{"formula": "As4Se4IBr3", "sg": "Cm", "xc": "HSE06+D3(BJ)", "remark": "doubtful", "CBM effective mass [m₀]": 0.24}
{"formula": "HfW2O8", "sg": "P-3m1", "xc": "r²SCAN+D3(BJ)", "lowest Γ-point phonon frequency excluding acoustic modes (imaginary reported as negative) [cm^-1]": 29.45}
{"formula": "orthorhombic SnSTe", "sg": "I212121, orthorhombic", "case": "-3% uniaxial strain along [100]", "xc": "LDA", "remark": "doubtful: it relaxed to a cell whose proportions differ from the given one's by over 8%", "volume per atom [Å3/atom]": 30.2}
{"formula": "rhombohedral Ca2PdPt3", "sg": "R-3m, rhombohedral", "xc": "PBEsol", "calculated density [g cm⁻³]": 11.67, "mean distance to the closest neighbouring atom [Å]": 2.840, "lattice parameter a [Å]": 5.373, "c [Å]": 13.18, "average Pd-site bond length (6 nearest neighbors) [Å]": 2.689}